Simulation summary

Compound & Symmetry & Case & Method & Remark & Result \\
\hline
wurtzite GaN & P63mc & Be_i–Fe_Ga, most favourable atomic arrangement for each defect charge & r²SCAN & not checked against measurements & trace of the relaxation volume tensor for q = +1, E_F at the VBM 7.2 Å3; relaxation volume at charge +1, Fermi level at the bottom of the conduction band 12.9 Å3; dΔE_f/dε for (001) in-plane biaxial strain (positive in tension), q = +1, ε_F = 0 at the VBM -94 meV/%; strain derivative of the defect formation energy for uniaxial stress along [100] (tensile strain positive), charge state +1, E_F at the VBM, minimum over defect orientations -33 meV/%; strain coefficient of the formation energy (tension positive) for uniaxial loading along [100] with free lateral relaxation, most positive over orientations, charge +1, Fermi level at E_V -32 meV/% \\
monoclinic HfO2 & P21/c & In_Hf–In_Hf, most favourable atomic arrangement for each defect charge & HSE & not checked against measurements & defect relaxation volume for q = 0 5.8 Å3; strain derivative of the formation energy in charge state 0 under tensile biaxial strain in the (001) plane -105 meV/%; strain derivative of the defect formation energy under uniaxial tension along [100], charge state 0 -54 meV/% \\
cubic diamond (C) & - & Pd_C defect, most favourable atomic arrangement for each defect charge & r²SCAN & the spin is unsure & defect relaxation volume for q = 0 13.0 Å3; strain derivative of the formation energy in charge state 0 under tensile biaxial strain in the (001) plane -654 meV/%; rate of change of the formation energy with uniaxial-stress tensile strain along [110], q = 0, lowest value over orientations -371 meV/%; strain sensitivity of the defect formation energy under [110] uniaxial tensile stress, signed maximum over orientations (q = 0) -275 meV/% \\
zinc-blende GaAs & F-43m & S_As defect, most favourable atomic arrangement for each defect charge & HSE & - & trace of the relaxation volume tensor for q = +1, E_F at the VBM -2.0 Å3; relaxation volume at charge +1, Fermi level at the bottom of the conduction band 16.8 Å3; dΔE_f/dε for (001) in-plane biaxial strain (positive in tension), q = +1, ε_F = 0 at the VBM 10 meV/%; formation energy change per unit tensile strain under [110] uniaxial stress, q = +1, E_F at the valence band maximum 5 meV/% \\
ZrHfO4 & Pc & Y_Zr–N_O, atomically ordered alloy, global-minimum geometry for each charge state q & DD-r2SCAN & not checked against measurements & defect relaxation volume for q = 0 10.0 Å3; strain derivative of the formation energy in charge state 0 under tensile biaxial strain in the (001) plane -143 meV/%; strain derivative of the defect formation energy under uniaxial tension along [100], charge state 0 44 meV/% \\
zinc-blende ZnS & F-43m & Sn on Zn's site, in its lowest form at each charge & r²SCAN & not checked against measurements & trace of the relaxation volume tensor for q = +2, E_F at the VBM 19.7 Å3; relaxation volume at charge +2, Fermi level at the bottom of the conduction band 38.5 Å3; dΔE_f/dε for (001) in-plane biaxial strain (positive in tension), q = +2, ε_F = 0 at the VBM -78 meV/%; formation energy change per unit tensile strain under [110] uniaxial stress, q = +2, E_F at the valence band maximum -40 meV/% \\
rhombohedral AlLaO3 & R-3c & Zn_Al defect, most favourable atomic arrangement for each defect charge & HSE & rough, as the host's stress is far from linear; not checked against measurements & trace of the relaxation volume tensor for q = +1, E_F at the VBM 7.7 Å3; relaxation volume at charge +1, Fermi level at the bottom of the conduction band 6.3 Å3 \\
Si-I & - & Mn_i–Au_Si, most favourable atomic arrangement for each defect charge & HSE & - & defect relaxation volume for q = 0 12.4 Å3; lower bound over defect orientations of the formation energy change per unit tensile biaxial strain in the (001) plane, defect charge 0 -114 meV/%; (dE_f/dε_∥)_max over orientations, (001) biaxial strain, tension positive, q = 0 -59 meV/%; rate of change of the formation energy with uniaxial-stress tensile strain along [110], q = 0, lowest value over orientations -74 meV/%; strain sensitivity of the defect formation energy under [110] uniaxial tensile stress, signed maximum over orientations (q = 0) 20 meV/% \\
α-Al2O3 & R-3c & interstitial Co, in the lowest form on its migration path & GGA-PBEsol & not checked against measurements & trace of the relaxation volume tensor for q = +3, E_F at the VBM 12.4 Å3; relaxation volume at charge +3, Fermi level at the bottom of the conduction band 37.0 Å3 \\
sphalerite ZnSe & - & Al_Zn defect, most favourable atomic arrangement for each defect charge & r²SCAN & not checked against measurements & trace of the relaxation volume tensor for q = +1, E_F at the VBM 4.1 Å3; relaxation volume at charge +1, Fermi level at the bottom of the conduction band 14.6 Å3; dΔE_f/dε for (001) in-plane biaxial strain (positive in tension), q = +1, ε_F = 0 at the VBM -14 meV/%; formation energy change per unit tensile strain under [110] uniaxial stress, q = +1, E_F at the valence band maximum -7 meV/% \\
AlTi & P4/mmm & V_Ti–He complex, He coordination: 4 Ti + 8 Al & r²SCAN & run without spin, though r2SCAN would give the crystal moments; rough, from a coarse k-mesh & V_rel -0.2 Å3 \\
Ag & Fm-3m & Ca replacing Ag at the coherent twin interface with (111) twin plane & r2SCAN (VASP) & - & relaxation volume far from the fault 5.4 Å3 \\
4H-SiC & - & Cl_C–B_C, most favourable atomic arrangement for each defect charge & DD-r2SCAN & not checked against measurements & trace of the relaxation volume tensor for q = +2, E_F at the VBM 15.0 Å3; relaxation volume at charge +2, Fermi level at the bottom of the conduction band 15.9 Å3; dΔE_f/dε for (001) in-plane biaxial strain (positive in tension), q = +2, ε_F = 0 at the VBM -485 meV/%; strain derivative of the defect formation energy for uniaxial stress along [100] (tensile strain positive), charge state +2, E_F at the VBM, minimum over defect orientations -195 meV/%; strain coefficient of the formation energy (tension positive) for uniaxial loading along [100] with free lateral relaxation, most positive over orientations, charge +2, Fermi level at E_V -191 meV/% \\
zinc-blende InP & - & P_In–C_P, most favourable atomic arrangement for each defect charge & DD-r2SCAN & - & defect relaxation volume for q = 0 -35.6 Å3; lower bound over defect orientations of the formation energy change per unit tensile biaxial strain in the (001) plane, defect charge 0 121 meV/%; (dE_f/dε_∥)_max over orientations, (001) biaxial strain, tension positive, q = 0 155 meV/%; rate of change of the formation energy with uniaxial-stress tensile strain along [110], q = 0, lowest value over orientations 40 meV/%; strain sensitivity of the defect formation energy under [110] uniaxial tensile stress, signed maximum over orientations (q = 0) 104 meV/% \\
baddeleyite (ZrO2) & - & Ta_Zr–Mg_Zr, most favourable atomic arrangement for each defect charge & DD-r2SCAN & not checked against measurements & trace of the relaxation volume tensor for q = -2, E_F at the VBM 0.2 Å3; relaxation volume at charge -2, Fermi level at the bottom of the conduction band -0.4 Å3 \\
zircon-type HfSiO4 & - & Fe_Hf defect, most favourable atomic arrangement for each defect charge & r²SCAN & not checked against measurements & trace of the relaxation volume tensor for q = -2, E_F at the VBM 4.1 Å3; relaxation volume at charge -2, Fermi level at the bottom of the conduction band -3.9 Å3 \\
α-quartz SiO2 & - & C_O–As_Si, most favourable atomic arrangement for each defect charge & r²SCAN & not checked against measurements & defect relaxation volume for q = 0 28.0 Å3 \\
wurtzite BeO & P63mc & Li on Be's site next to a vacancy of Be, in its lowest form at each charge & HSE & not checked against measurements & trace of the relaxation volume tensor for q = -1, E_F at the VBM 8.0 Å3; relaxation volume at charge -1, Fermi level at the bottom of the conduction band 0.0 Å3; dΔE_f/dε for (001) in-plane biaxial strain (positive in tension), q = -1, ε_F = 0 at the VBM -280 meV/%; strain derivative of the defect formation energy for uniaxial stress along [100] (tensile strain positive), charge state -1, E_F at the VBM, minimum over defect orientations -134 meV/%; strain coefficient of the formation energy (tension positive) for uniaxial loading along [100] with free lateral relaxation, most positive over orientations, charge -1, Fermi level at E_V -91 meV/% \\
monoclinic Ga2O3 & - & Zr_Ga–Ca_Ga, most favourable atomic arrangement for each defect charge & HSE & not checked against measurements & defect relaxation volume for q = 0 21.0 Å3; strain derivative of the formation energy in charge state 0 under tensile biaxial strain in the (001) plane -350 meV/%; strain derivative of the defect formation energy under uniaxial tension along [100], charge state 0 -77 meV/% \\
B3 AlAs & - & V_Al–Si_Al, most favourable atomic arrangement for each defect charge & r²SCAN & not checked against measurements & trace of the relaxation volume tensor for q = -2, E_F at the VBM -14.7 Å3; relaxation volume at charge -2, Fermi level at the bottom of the conduction band -8.4 Å3; min. slope of formation energy vs. (001) biaxial tensile strain across orientational variants of the defect, q = -2, E_F = VBM 60 meV/%; (dE_f/dε_∥)_max over orientations, (001) biaxial strain, tension positive, q = -2, E_F = E_VBM 79 meV/%; strain derivative of the defect formation energy for uniaxial stress along [110] (tensile strain positive), charge state -2, E_F at the VBM, minimum over defect orientations 26 meV/%; strain coefficient of the formation energy (tension positive) for uniaxial loading along [110] with free lateral relaxation, most positive over orientations, charge -2, Fermi level at E_V 40 meV/% \\
fcc Co & - & Be_Co defect & GGA-PBEsol & the same calculation in RPBE missed its lab check & V_rel -2.6 Å3; strain derivative of the formation energy under tensile biaxial strain in the (111) plane 57 meV/%; formation energy change per unit tensile strain under [100] uniaxial stress 11 meV/% \\
IrO2 & P42/mnm & interstitial He (He_i) diffusion, highest TS for [001] diffusion, He coordination: 4 O + 4 Ir & r²SCAN & rough, from a coarse k-mesh & V_rel 2.3 Å3 \\
cubic Sc2O3 & - & K_i defect, in the lowest-energy configuration along its migration path & r²SCAN & a rival form or path lies close; not checked against measurements & trace of the relaxation volume tensor for q = +1, E_F at the VBM 16.4 Å3; relaxation volume at charge +1, Fermi level at the bottom of the conduction band 17.8 Å3 \\
c-BAs & - & Mn_i defect, in the lowest-energy configuration along its migration path & GGA-PBEsol & not checked against measurements & trace of the relaxation volume tensor for q = +1, E_F at the VBM 11.2 Å3; relaxation volume at charge +1, Fermi level at the bottom of the conduction band 10.1 Å3 \\